DFT results

| formula | symmetry | theory | formation energy per atom [eV per atom] |
|---|---|---|---|
| V5Mo6Al | No. 65 | r2SCAN | -0.10 |
| AuBiSb2 | No. 12 | r²SCAN+rVV10 | 0.01 |